According to r2SCAN, an O atom (bonded to 1 In and 2 Ga; 3.14 Å from the defect) at an O vacancy (charge 0; the missing O was bonded to 1 In and 2 Ga; nearest metals Ga at 1.1 Å, Ga at 1.7 Å, In at 2.6 Å, In at 3.0 Å and Zn at 3.3 Å) in a-InGaZnO (In:Ga:Zn = 2:1:1) (remark: such values missed their lab check; a learned potential made the glass) has an electric quadrupole coupling constant C_Q of the O-17 nucleus of -3.85 MHz and an EFG asymmetry parameter η of 0.20. At the HSE06 on r2SCAN geometries level, an O atom (bonded to 3 In; 3.00 Å from the defect) at interstitial H (charge -1; as a hydroxyl; nearest metals In at 2.7 Å, In at 2.8 Å, Zn at 2.9 Å, In at 3.2 Å and In at 3.3 Å) in a-InGaZnO (In:Ga:Zn = 10:1:1) (remark: such values missed their lab check; a learned potential made the glass; it may ionize in a larger cell; metals trap two of the electrons, and in HSE06 such forms are almost never as stable as charge +1) shows an electric quadrupole coupling constant C_Q of the O-17 nucleus of 4.28 MHz. At the r2SCAN level, an O atom (bonded to 1 In, 1 Ga and 1 Zn; 3.24 Å from the defect) at interstitial H (charge -1; as H on metal; nearest metals Zn at 1.7 Å, Ga at 2.0 Å, Zn at 2.0 Å, Ga at 3.1 Å and Zn at 3.2 Å) in amorphous In-Ga-Zn oxide (In:Ga:Zn = 2:1:2) (remark: such values missed their lab check; a learned potential made the glass; usually not the lowest form at this charge) shows an electric quadrupole coupling constant C_Q of the O-17 nucleus of 5.15 MHz and an EFG asymmetry parameter η of 0.66. At the LAK on r2SCAN geometries level, an O atom (bonded to 3 Ga; 3.52 Å from the defect) at an O vacancy holding one H (charge -1; as H on metal; the missing O was bonded to 3 Ga; nearest metals Ga at 1.6 Å, Ga at 1.7 Å, Ga at 2.2 Å, Ga at 3.2 Å and Ga at 3.3 Å) in gallium zinc oxide (amorphous, 5 Ga per 1 Zn) (remark: such values missed their lab check; a learned potential made the glass; metals trap two of the electrons) shows an electric quadrupole coupling constant C_Q of the O-17 nucleus of 5.77 MHz. At the r2SCAN level, an O atom (bonded to 1 In and 2 Ga; 3.60 Å from the defect) at interstitial H (charge -1; as H on metal; nearest metals In at 1.8 Å, Ga at 2.9 Å, Ga at 3.0 Å, Ga at 3.2 Å and Ga at 3.3 Å) in indium gallium oxide (amorphous, 1 In per 1 Ga) (remark: such values missed their lab check; a learned potential made the glass; usually not the lowest form at this charge) shows an electric quadrupole coupling constant C_Q of the O-17 nucleus of 5.51 MHz and an EFG asymmetry parameter η of 0.28. According to LAK on r2SCAN geometries, an O atom (bonded to 5 Zn at 2.05 to 2.36 Å) in indium zinc oxide (amorphous, 1 In per 2 Zn) (quenched structure 3, no defects) (remark: such values missed their lab check; a learned potential made the glass) has an electric quadrupole coupling constant C_Q of the O-17 nucleus of -2.66 MHz. At the LAK on r2SCAN geometries level, an O atom (bonded to 3 Zn at 1.86 to 1.87 Å) in gallium zinc oxide (amorphous, 1 Ga per 2 Zn) (quenched structure 3, no defects) (remark: such values missed their lab check; a learned potential made the glass) shows an electric quadrupole coupling constant C_Q of the O-17 nucleus of 3.53 MHz. According to r2SCAN, an O atom (bonded to 1 In and 2 Ga; 2.68 Å from the defect) at interstitial H (charge +1; as a hydroxyl; nearest metals Ga at 2.2 Å, Zn at 2.4 Å, Zn at 2.4 Å, Zn at 2.5 Å and In at 2.7 Å) in amorphous InGaZnO4 cooled from the melt at 3 K/ps (remark: such values missed their lab check; a learned potential made the glass) has an electric quadrupole coupling constant C_Q of the O-17 nucleus of 5.71 MHz and an EFG asymmetry parameter η of 0.18. According to r2SCAN, an O atom (bonded to 3 In and 1 Zn; 3.51 Å from the defect) at an O vacancy (charge 0; the missing O was bonded to 2 In, 1 Ga and 1 Zn; nearest metals In at 1.7 Å, Ga at 1.8 Å, In at 2.7 Å, Zn at 2.7 Å and Ga at 3.6 Å) in a-InGaZnO (In:Ga:Zn = 3:1:2) (remark: such values missed their lab check; a learned potential made the glass) has an electric quadrupole coupling constant C_Q of the O-17 nucleus of -2.30 MHz and an EFG asymmetry parameter η of 0.47. At the HSE06 on r2SCAN geometries level, an O atom (bonded to 3 In and 1 Zn; 3.95 Å from the defect) at interstitial H (charge +1; as a hydroxyl; nearest metals Zn at 2.3 Å, In at 2.6 Å, In at 2.7 Å, In at 2.7 Å and In at 2.8 Å) in indium zinc oxide (amorphous, 2 In per 1 Zn) (remark: such values missed their lab check; a learned potential made the glass; the structure isn't a minimum in HSE06) shows an electric quadrupole coupling constant C_Q of the O-17 nucleus of 2.75 MHz. According to LAK on r2SCAN geometries, an O atom (bonded to 3 Ga; 3.44 Å from the defect) at an O vacancy (charge 0; the missing O was bonded to 3 Ga; nearest metals Ga at 1.6 Å, Ga at 1.8 Å, Ga at 2.1 Å, Ga at 3.1 Å and Ga at 3.3 Å) in amorphous Ga2O3 (remark: such values missed their lab check; a learned potential made the glass) has an electric quadrupole coupling constant C_Q of the O-17 nucleus of 5.75 MHz. According to LAK on r2SCAN geometries, an O atom (bonded to 4 In; 2.84 Å from the defect) at an O vacancy holding one H (charge +1; as H on metal; the missing O was bonded to 2 In and 2 Zn; nearest metals Zn at 1.9 Å, In at 2.1 Å, Zn at 2.6 Å, In at 3.0 Å and In at 3.6 Å) in indium zinc oxide (amorphous, 1 In per 1 Zn) (remark: such values missed their lab check; a learned potential made the glass) has an electric quadrupole coupling constant C_Q of the O-17 nucleus of 1.21 MHz. According to LAK on r2SCAN geometries, an O atom (bonded to 1 In and 2 Ga; 2.91 Å from the defect) at an O vacancy (charge +2; the missing O was bonded to 1 In and 2 Ga; nearest metals Ga at 1.9 Å, Ga at 2.3 Å, In at 2.5 Å, In at 3.0 Å and Ga at 3.2 Å) in amorphous In-Ga-Zn oxide (In:Ga:Zn = 2:3:1) (remark: such values missed their lab check; a learned potential made the glass) has an electric quadrupole coupling constant C_Q of the O-17 nucleus of 4.65 MHz. According to HSE06 on r2SCAN geometries, an O atom (bonded to 2 Ga and 1 Zn; 3.32 Å from the defect) at an O vacancy (charge +2; the missing O was bonded to 3 Ga; nearest metals Ga at 2.5 Å, Ga at 3.3 Å, Zn at 3.3 Å, Zn at 3.4 Å and Ga at 3.5 Å) in amorphous Ga-Zn oxide (Ga:Zn = 2:1) (remark: such values missed their lab check; a learned potential made the glass; includes a lasting rearrangement of the glass) has an electric quadrupole coupling constant C_Q of the O-17 nucleus of -5.65 MHz. According to LAK on r2SCAN geometries, an O atom (bonded to 1 In and 2 Ga; 3.96 Å from the defect) at interstitial H (charge +1; as a hydroxyl; nearest metals Ga at 2.5 Å, Ga at 2.6 Å, Ga at 2.6 Å, Ga at 3.1 Å and Ga at 3.2 Å) in a-InGaZnO (In:Ga:Zn = 1:4:1) (remark: such values missed their lab check; a learned potential made the glass) has an electric quadrupole coupling constant C_Q of the O-17 nucleus of 4.14 MHz. According to HSE06 on r2SCAN geometries, an O atom (bonded to 3 Ga; 3.84 Å from the defect) at an O vacancy holding one H (charge +1; as H on metal; the missing O was bonded to 1 In and 2 Ga; nearest metals Ga at 1.7 Å, In at 2.1 Å, Ga at 2.3 Å, Ga at 3.2 Å and Ga at 3.4 Å) in indium gallium oxide (amorphous, 1 In per 5 Ga) (remark: such values missed their lab check; a learned potential made the glass) has an electric quadrupole coupling constant C_Q of the O-17 nucleus of 6.92 MHz. At the r2SCAN level, an O atom (bonded to 2 In and 1 Ga; 3.36 Å from the defect) at an O vacancy with one H 2.2 Å away (charge -1; as H on metal; the missing O was bonded to 4 In; the metals nearest to the vacant site are In at 1.8 Å, In at 2.0 Å, In at 2.4 Å, In at 2.6 Å and In at 3.7 Å) in amorphous In-Ga-Zn oxide (In:Ga:Zn = 3:1:1) (remark: such values missed their lab check; a learned potential made the glass; it may ionize in a larger cell; metals trap two of the electrons, and in HSE06 such forms are almost never as stable as charge +1) shows an electric quadrupole coupling constant C_Q of the O-17 nucleus of 5.25 MHz and an EFG asymmetry parameter η of 0.65. According to LAK on r2SCAN geometries, an O atom (bonded to 2 Ga and 1 Zn at 1.85 to 2.12 Å) in a-InGaZnO (In:Ga:Zn = 3:2:1) (quenched structure 3, no defects) (remark: such values missed their lab check; a learned potential made the glass; the sign means little, as η is near 1) has an electric quadrupole coupling constant C_Q of the O-17 nucleus of -4.92 MHz. At the r2SCAN with semicore states level, an O atom (bonded to 2 In and 2 Zn at 2.01 to 2.21 Å) in amorphous In-Ga-Zn oxide (In:Ga:Zn = 1:1:2) (defect-free, quenched sample 8) (remark: such values missed their lab check; a learned potential made the glass) shows an electric quadrupole coupling constant C_Q of the O-17 nucleus of 3.43 MHz. At the HSE06 on r2SCAN geometries level, an O atom (bonded to 3 In; to 4 In without the defect; 3.06 Å from the defect) at an O vacancy holding one H (charge +1; as H on metal; the missing O was bonded to 4 In; nearest metals In at 2.0 Å, In at 2.3 Å, In at 2.4 Å, In at 2.8 Å and In at 4.0 Å) in amorphous In2O3 (remark: such values missed their lab check; a learned potential made the glass) shows an electric quadrupole coupling constant C_Q of the O-17 nucleus of 5.41 MHz. According to LAK on r2SCAN geometries, an O atom (bonded to 4 Zn; 2.96 Å from the defect) at an O vacancy with one H 3.4 Å away (charge -1; as H on metal; the missing O was bonded to 4 Zn; the metals nearest to the vacant site are In at 1.8 Å, Zn at 1.9 Å, Zn at 1.9 Å, Zn at 2.7 Å and Zn at 3.1 Å) in indium zinc oxide (amorphous, 1 In per 3 Zn) (remark: such values missed their lab check; a learned potential made the glass; it may ionize in a larger cell; metals trap two of the electrons, and in HSE06 such forms are almost never as stable as charge +1) has an electric quadrupole coupling constant C_Q of the O-17 nucleus of 1.72 MHz. At the LAK on r2SCAN geometries level, an O atom (bonded to 1 In, 1 Ga and 2 Zn; to 1 Ga and 2 Zn without the defect; 2.74 Å from the defect) at an O vacancy holding one H (charge -1; as H on metal; the missing O was bonded to 2 In and 2 Zn; nearest metals In at 1.6 Å, In at 2.0 Å, Zn at 2.1 Å, Zn at 3.2 Å and Zn at 3.5 Å) in a-InGaZnO (In:Ga:Zn = 5:1:3) (remark: such values missed their lab check; a learned potential made the glass; metals trap two of the electrons, and in HSE06 such forms are almost never as stable as charge +1) shows an electric quadrupole coupling constant C_Q of the O-17 nucleus of 3.36 MHz. According to HSE06 on r2SCAN geometries, an O atom (bonded to 1 In, 1 Ga and 1 Zn; 3.32 Å from the defect) at interstitial H (charge -1; as H on metal; nearest metals Zn at 1.6 Å, In at 2.6 Å, Zn at 2.7 Å, Ga at 3.1 Å and Zn at 3.1 Å) in a-InGaZnO (In:Ga:Zn = 5:1:6) (remark: such values missed their lab check; a learned potential made the glass; usually not the lowest form at this charge; includes a lasting rearrangement of the glass) has an electric quadrupole coupling constant C_Q of the O-17 nucleus of 5.15 MHz. At the LAK on r2SCAN geometries level, an O atom (bonded to 1 Ga and 3 Zn at 1.80 to 2.22 Å) in gallium zinc oxide (amorphous, 1 Ga per 1 Zn) (quenched structure 5, no defects) (remark: such values missed their lab check; a learned potential made the glass) shows an electric quadrupole coupling constant C_Q of the O-17 nucleus of -2.93 MHz.